The point defect N_i in 3C-SiC in F-43m (3C polytype, charge +2, spin 1/2, about C2v symmetry, nucleus: C with 1 N at 1.26 Å and 2 Si at 1.89 Å, 1.26 Å from the atom with the most spin) was studied in DD-PBE0 on HSE06 geometries, where its isotropic ¹³C hyperfine coupling constant equals -25.4 MHz, its anisotropic ¹³C HFC A_aniso (A∥ = A_iso + 2A_aniso) equals 20.5 MHz and its ∫(ρ↑ − ρ↓) dV over the atom's Voronoi cell equals 0.155 electrons.